Crystal & Space group & Theory & Result \\
\hline
orthorhombic VMo$_2$Ir$_3$ & Pmmm & DFT-r2SCAN & interband contribution to ε$_2$ at 0.5 eV 52; interband contribution to ε$_2$ at 0.75 eV 28; interband contribution to ε$_2$ at 1 eV 35; interband contribution to ε$_2$ at 1.25 eV 38; interband contribution to ε$_2$ at 1.5 eV 34; interband contribution to ε$_2$ at 2 eV 35 \\
tetragonal Sc$_2$Pt$_9$Sb & P4/mmm & DFT-r2SCAN & interband contribution to ε$_2$ at 3 eV 22; interband contribution to ε$_2$ at 5 eV 8.8 \\
rhombohedral Y$_3$Zr$_3$NbN$_8$ & R$\bar{3}$m & DFT-r2SCAN & interband contribution to ε$_2$ at 0.5 eV 8.5; interband contribution to ε$_2$ at 0.75 eV 3.0; interband contribution to ε$_2$ at 1 eV 4.6; interband contribution to ε$_2$ at 1.25 eV 3.0; interband contribution to ε$_2$ at 1.5 eV 1.4; interband contribution to ε$_2$ at 2 eV 0.64 \\
rock-salt lutetium monoselenide & Fm$\bar{3}$m & DFT-r2SCAN & interband contribution to ε$_2$ at 3 eV 1.8; interband contribution to ε$_2$ at 5 eV 4.8 \\